DFT results

- non-crystalline In–Ga–Zn oxide with [In]:[Ga]:[Zn] = 10:1:1, nearest metal to an H on metal at an O vacancy holding one H (charge +1): r²SCAN ΔSCF (remark: not checked against measurements; a learned potential made the glass; without the cell's charged background, about 0.2 eV higher per unit of positive charge; some sites aren't minima in HSE06) average Ga 2p binding energy shift for 6 sites occupied by Ga, with respect to the Ga average in the defect-free film 0.18 eV, minimum Ga 2p core-level binding-energy shift over 6 Ga sites (relative to the Ga mean in the defect-free film) -0.05 eV, ΔBE(Ga 2p) relative to the Ga mean in the defect-free film (max of 6 Ga sites) 0.70 eV
- the gas-phase ligand exchange InH2(CH3) + BH3 → InH3 + BH2CH3: collision theory for hard spheres 5 Å across (remark: not checked against measurements; no saddle was found, and the real rate may be far lower) common logarithm of an upper bound on the second-order rate coefficient in cm³ molecule⁻¹ s⁻¹ at 100 °C in the infinite-pressure limit -9.2, common logarithm of an upper bound on the second-order rate coefficient in cm³ molecule⁻¹ s⁻¹ at 200 °C in the infinite-pressure limit -9.2, common logarithm of an upper bound on the second-order rate coefficient in cm³ molecule⁻¹ s⁻¹ at 300 °C in the infinite-pressure limit -9.1, common logarithm of an upper bound on the second-order rate coefficient in cm³ molecule⁻¹ s⁻¹ at 400 °C in the infinite-pressure limit -9.1